WMoS3Se [P3m1], +3.6% [0001] uniaxial strain by rev-vdW-DF2 => volume 19.2 Å³/atom
RhCu3 [Pmmm] by HSE (remark: doubtful: it includes the strain energy of another functional's geometry) => formation energy 0.06 eV/atom
CsOsF6 [R-3], -3% uniaxial strain along [1-100] by r²SCAN => theoretical band gap 2.12 eV
Cu2SnS3 [Imm2], under an applied pressure of 3 GPa by HSE (remark: doubtful) => theoretical smallest direct gap 0.675 eV